Task: estimate the r2SCAN result for agmantinite (Ag₂MnSnS₄).
Answer: RMS atomic displacement (Ag, a axis, 298 K) 0.203 angstrom, square root of the b-axis mean-square displacement of Ag at 298 K 0.178 angstrom, Ag c-axis RMS displacement at 298 K 0.170 angstrom, RMS atomic displacement (Mn, a axis, 298 K) 0.127 angstrom, square root of the b-axis mean-square displacement of Mn at 298 K 0.140 angstrom and Mn c-axis RMS displacement at 298 K 0.135 angstrom

Task: estimate the r2SCAN result for monoclinic magnesium hydrogen selenite (P2₁/c).
Answer: RMS atomic displacement (Mg, a axis, 298 K) 0.088 angstrom, square root of the b-axis mean-square displacement of Mg at 298 K 0.109 angstrom, Mg c-axis RMS displacement at 298 K 0.098 angstrom, RMS atomic displacement (H, a axis, 298 K) 0.147 angstrom, square root of the b-axis mean-square displacement of H at 298 K 0.146 angstrom and H c-axis RMS displacement at 298 K 0.169 angstrom

Task: estimate the r2SCAN result for YbClF (P4/nmm).
Answer: Yb c-axis RMS displacement at 298 K 0.097 angstrom, root-mean-square displacement of ytterbium perpendicular to the c axis at 298 K 0.087 angstrom, Cl c-axis RMS displacement at 298 K 0.100 angstrom, root-mean-square displacement of chlorine perpendicular to the c axis at 298 K 0.102 angstrom, F c-axis RMS displacement at 298 K 0.102 angstrom and root-mean-square displacement of fluorine perpendicular to the c axis at 298 K 0.095 angstrom

Q: What does r2SCAN+U give for hexagonal lithium manganese borate?
A: The O c-axis RMS displacement at 298 K is 0.113 angstrom and the root-mean-square displacement of oxygen perpendicular to the c axis at 298 K is 0.083 angstrom.

Task: estimate the r2SCAN result for orthorhombic VRh (Cmmm).
Answer: RMS atomic displacement (V, a axis, 298 K) 0.068 angstrom, square root of the b-axis mean-square displacement of V at 298 K 0.065 angstrom, V c-axis RMS displacement at 298 K 0.071 angstrom, RMS atomic displacement (Rh, a axis, 298 K) 0.063 angstrom, square root of the b-axis mean-square displacement of Rh at 298 K 0.060 angstrom and Rh c-axis RMS displacement at 298 K 0.059 angstrom

Q: What does r2SCAN give for M-YTaO4 (C2/c)?
A: The RMS atomic displacement (O, a axis, 298 K) is 0.078 angstrom, the square root of the b-axis mean-square displacement of O at 298 K is 0.075 angstrom and the O c-axis RMS displacement at 298 K is 0.078 angstrom.

Task: estimate the r2SCAN result for orthorhombic MgSi₂B₁₂ (Pnma).
Answer: RMS atomic displacement (B, a axis, 298 K) 0.060 angstrom, square root of the b-axis mean-square displacement of B at 298 K 0.060 angstrom and B c-axis RMS displacement at 298 K 0.058 angstrom

Task: estimate the r2SCAN result for orthorhombic Rb₂LiVO₄ (Cmc2₁).
Answer: RMS atomic displacement (Rb, a axis, 298 K) 0.145 angstrom, square root of the b-axis mean-square displacement of Rb at 298 K 0.151 angstrom, Rb c-axis RMS displacement at 298 K 0.139 angstrom, RMS atomic displacement (Li, a axis, 298 K) 0.133 angstrom, square root of the b-axis mean-square displacement of Li at 298 K 0.142 angstrom and Li c-axis RMS displacement at 298 K 0.133 angstrom

Q: What does r2SCAN+rVV10 give for monoclinic SnCl₂·2H₂O (P2₁/c)?
A: The RMS atomic displacement (Sn, a axis, 298 K) is 0.154 angstrom, the square root of the b-axis mean-square displacement of Sn at 298 K is 0.149 angstrom, the Sn c-axis RMS displacement at 298 K is 0.159 angstrom, the RMS atomic displacement (O, a axis, 298 K) is 0.157 angstrom, the square root of the b-axis mean-square displacement of O at 298 K is 0.150 angstrom and the O c-axis RMS displacement at 298 K is 0.150 angstrom.

Task: estimate the r2SCAN result for triclinic IrSi₃As₂ (P1).
Answer: RMS atomic displacement (Ir, a axis, 298 K) 0.058 angstrom, square root of the b-axis mean-square displacement of Ir at 298 K 0.059 angstrom, Ir c-axis RMS displacement at 298 K 0.059 angstrom, RMS atomic displacement (Si, a axis, 298 K) 0.068 angstrom, square root of the b-axis mean-square displacement of Si at 298 K 0.069 angstrom and Si c-axis RMS displacement at 298 K 0.073 angstrom

Q: What does r2SCAN give for orthorhombic BaMgZnS₃ (Cmcm)?
A: The RMS atomic displacement (Zn, a axis, 298 K) is 0.094 angstrom, the square root of the b-axis mean-square displacement of Zn at 298 K is 0.100 angstrom, the Zn c-axis RMS displacement at 298 K is 0.100 angstrom, the RMS atomic displacement (S, a axis, 298 K) is 0.097 angstrom, the square root of the b-axis mean-square displacement of S at 298 K is 0.100 angstrom and the S c-axis RMS displacement at 298 K is 0.097 angstrom.

Q: What does r2SCAN+rVV10 give for orthorhombic sulfur(II) chloride (P2₁2₁2₁)?
A: The RMS atomic displacement (S, a axis, 298 K) is 0.178 angstrom, the square root of the b-axis mean-square displacement of S at 298 K is 0.166 angstrom, the S c-axis RMS displacement at 298 K is 0.177 angstrom, the RMS atomic displacement (Cl, a axis, 298 K) is 0.214 angstrom, the square root of the b-axis mean-square displacement of Cl at 298 K is 0.176 angstrom and the Cl c-axis RMS displacement at 298 K is 0.182 angstrom.

Q: What does r2SCAN+rVV10 give for Ca2Bi (I4/mmm)?
A: The Ca c-axis RMS displacement at 298 K is 0.109 angstrom, the root-mean-square displacement of calcium perpendicular to the c axis at 298 K is 0.118 angstrom, the Bi c-axis RMS displacement at 298 K is 0.090 angstrom and the root-mean-square displacement of bismuth perpendicular to the c axis at 298 K is 0.106 angstrom.

Q: What does r2SCAN give for BiInGa2S6 (C2/c)?
A: The RMS atomic displacement (Bi, a axis, 298 K) is 0.131 angstrom, the square root of the b-axis mean-square displacement of Bi at 298 K is 0.106 angstrom, the Bi c-axis RMS displacement at 298 K is 0.102 angstrom, the RMS atomic displacement (In, a axis, 298 K) is 0.129 angstrom, the square root of the b-axis mean-square displacement of In at 298 K is 0.124 angstrom and the In c-axis RMS displacement at 298 K is 0.103 angstrom.

Task: estimate the r2SCAN result for tetragonal ordered Cd₀.₅Zn₀.₅SiP₂ (I4̄).
Answer: Cd c-axis RMS displacement at 298 K 0.105 angstrom, root-mean-square displacement of cadmium perpendicular to the c axis at 298 K 0.098 angstrom, Zn c-axis RMS displacement at 298 K 0.100 angstrom, root-mean-square displacement of zinc perpendicular to the c axis at 298 K 0.097 angstrom, Si c-axis RMS displacement at 298 K 0.077 angstrom and root-mean-square displacement of silicon perpendicular to the c axis at 298 K 0.079 angstrom

Task: estimate the r2SCAN result for orthorhombic Sc₃O₂F₅ (Pnma).
Answer: RMS atomic displacement (Sc, a axis, 298 K) 0.061 angstrom, square root of the b-axis mean-square displacement of Sc at 298 K 0.072 angstrom, Sc c-axis RMS displacement at 298 K 0.063 angstrom, RMS atomic displacement (O, a axis, 298 K) 0.065 angstrom, square root of the b-axis mean-square displacement of O at 298 K 0.073 angstrom and O c-axis RMS displacement at 298 K 0.072 angstrom

Task: estimate the r2SCAN result for trigonal BiNiIO₆ (P3̄1c).
Answer: O c-axis RMS displacement at 298 K 0.094 angstrom and root-mean-square displacement of oxygen perpendicular to the c axis at 298 K 0.086 angstrom

Task: estimate the r2SCAN result for orthorhombic Ca₃Ga₅ (Cmcm).
Answer: RMS atomic displacement (Ca, a axis, 298 K) 0.099 angstrom, square root of the b-axis mean-square displacement of Ca at 298 K 0.098 angstrom, Ca c-axis RMS displacement at 298 K 0.100 angstrom, RMS atomic displacement (Ga, a axis, 298 K) 0.091 angstrom, square root of the b-axis mean-square displacement of Ga at 298 K 0.096 angstrom and Ga c-axis RMS displacement at 298 K 0.095 angstrom

Q: What does r2SCAN give for Sr2CdZnO2S2 (P3m1)?
A: The Sr c-axis RMS displacement at 298 K is 0.113 angstrom, the root-mean-square displacement of strontium perpendicular to the c axis at 298 K is 0.088 angstrom, the Cd c-axis RMS displacement at 298 K is 0.100 angstrom, the root-mean-square displacement of cadmium perpendicular to the c axis at 298 K is 0.116 angstrom, the Zn c-axis RMS displacement at 298 K is 0.092 angstrom and the root-mean-square displacement of zinc perpendicular to the c axis at 298 K is 0.111 angstrom.

Q: What does r2SCAN give for tetragonal Sr₂Cu₂ZnO₂Se₂ (I4/mmm)?
A: The Sr c-axis RMS displacement at 298 K is 0.090 angstrom, the root-mean-square displacement of strontium perpendicular to the c axis at 298 K is 0.088 angstrom, the Cu c-axis RMS displacement at 298 K is 0.129 angstrom, the root-mean-square displacement of copper perpendicular to the c axis at 298 K is 0.167 angstrom, the Zn c-axis RMS displacement at 298 K is 0.137 angstrom and the root-mean-square displacement of zinc perpendicular to the c axis at 298 K is 0.071 angstrom.

Q: What does r2SCAN+U give for monoclinic InMoO₄ (C2/c)?
A: The RMS atomic displacement (O, a axis, 298 K) is 0.085 angstrom, the square root of the b-axis mean-square displacement of O at 298 K is 0.083 angstrom and the O c-axis RMS displacement at 298 K is 0.082 angstrom.

Task: estimate the r2SCAN result for calcium dihydroxide-II.
Answer: RMS atomic displacement (H, a axis, 298 K) 0.154 angstrom, square root of the b-axis mean-square displacement of H at 298 K 0.159 angstrom and H c-axis RMS displacement at 298 K 0.180 angstrom

Q: What does r2SCAN give for trigonal CaSnTeO₆ (P312)?
A: The O c-axis RMS displacement at 298 K is 0.089 angstrom and the root-mean-square displacement of oxygen perpendicular to the c axis at 298 K is 0.081 angstrom.

Task: estimate the r2SCAN result for Cu2CdSnS4 (Pmn21).
Answer: RMS atomic displacement (Cu, a axis, 298 K) 0.135 angstrom, square root of the b-axis mean-square displacement of Cu at 298 K 0.134 angstrom, Cu c-axis RMS displacement at 298 K 0.129 angstrom, RMS atomic displacement (Cd, a axis, 298 K) 0.121 angstrom, square root of the b-axis mean-square displacement of Cd at 298 K 0.127 angstrom and Cd c-axis RMS displacement at 298 K 0.122 angstrom

Q: What does r2SCAN give for trigonal BiB₂O₄F (P3₂)?
A: The F c-axis RMS displacement at 298 K is 0.108 angstrom and the root-mean-square displacement of fluorine perpendicular to the c axis at 298 K is 0.121 angstrom.

Q: What does r2SCAN give for trigonal Rb₂IrF₆ (P3̄m1)?
A: The Rb c-axis RMS displacement at 298 K is 0.146 angstrom, the root-mean-square displacement of rubidium perpendicular to the c axis at 298 K is 0.135 angstrom, the Ir c-axis RMS displacement at 298 K is 0.115 angstrom, the root-mean-square displacement of iridium perpendicular to the c axis at 298 K is 0.106 angstrom, the F c-axis RMS displacement at 298 K is 0.156 angstrom and the root-mean-square displacement of fluorine perpendicular to the c axis at 298 K is 0.149 angstrom.

Q: What does r2SCAN give for orthorhombic YRhSi (Pnma)?
A: The RMS atomic displacement (Si, a axis, 298 K) is 0.072 angstrom, the square root of the b-axis mean-square displacement of Si at 298 K is 0.070 angstrom and the Si c-axis RMS displacement at 298 K is 0.090 angstrom.

Task: estimate the r2SCAN result for rhombohedral InZr₂(PO₄)₃ (R3̄c).
Answer: In c-axis RMS displacement at 298 K 0.188 angstrom, root-mean-square displacement of indium perpendicular to the c axis at 298 K 0.249 angstrom, Zr c-axis RMS displacement at 298 K 0.065 angstrom, root-mean-square displacement of zirconium perpendicular to the c axis at 298 K 0.070 angstrom, P c-axis RMS displacement at 298 K 0.074 angstrom and root-mean-square displacement of phosphorus perpendicular to the c axis at 298 K 0.075 angstrom

Q: What does r2SCAN give for rhombohedral bismuth scandium oxide (R3̄)?
A: The Bi c-axis RMS displacement at 298 K is 0.085 angstrom, the root-mean-square displacement of bismuth perpendicular to the c axis at 298 K is 0.099 angstrom, the Sc c-axis RMS displacement at 298 K is 0.082 angstrom, the root-mean-square displacement of scandium perpendicular to the c axis at 298 K is 0.071 angstrom, the O c-axis RMS displacement at 298 K is 0.099 angstrom and the root-mean-square displacement of oxygen perpendicular to the c axis at 298 K is 0.093 angstrom.

Q: What does r2SCAN+U give for NaMnSi₂O₆ clinopyroxene?
A: The RMS atomic displacement (Na, a axis, 298 K) is 0.124 angstrom, the square root of the b-axis mean-square displacement of Na at 298 K is 0.087 angstrom, the Na c-axis RMS displacement at 298 K is 0.111 angstrom, the RMS atomic displacement (Mn, a axis, 298 K) is 0.060 angstrom, the square root of the b-axis mean-square displacement of Mn at 298 K is 0.059 angstrom and the Mn c-axis RMS displacement at 298 K is 0.066 angstrom.

Q: What does r2SCAN+rVV10 give for orthorhombic ordered Hg₀.₅Zn₀.₅Te (Pna2₁)?
A: The RMS atomic displacement (Te, a axis, 298 K) is 0.129 angstrom, the square root of the b-axis mean-square displacement of Te at 298 K is 0.127 angstrom and the Te c-axis RMS displacement at 298 K is 0.125 angstrom.

Task: estimate the r2SCAN+rVV10 result for orthorhombic BaYCuTe₃ (Cmcm).
Answer: RMS atomic displacement (Ba, a axis, 298 K) 0.096 angstrom, square root of the b-axis mean-square displacement of Ba at 298 K 0.120 angstrom, Ba c-axis RMS displacement at 298 K 0.142 angstrom, RMS atomic displacement (Y, a axis, 298 K) 0.099 angstrom, square root of the b-axis mean-square displacement of Y at 298 K 0.109 angstrom and Y c-axis RMS displacement at 298 K 0.102 angstrom